First-principles data

r²SCAN gives SnZn2Rh4Hf in #123 a reflectance dip wavelength of 670 nm and a dip reflectance of 46 %.